## amorphous SiO2 with 4.1 OH per nm², band of the Si-O stretch of OH bonded to Si (one mode per cell) at the reacting site after the step O-H* + (O)2Hf(NEtMe)2* → (O)3Hf(NEtMe)* + HNEtMe (earlier: Hf(NEtMe)4 binds at O-H and loses NEtMe as HNEtMe, then the grafted group loses NEtMe as HNEtMe to another O-H), 1.5 nm² cell
rev-vdW-DF2 results
remark: not checked against measurements; one small patch, and a learned potential made the glass; the product may have lower forms
surface-normal component of the infrared intensity per cell: 11 km/mol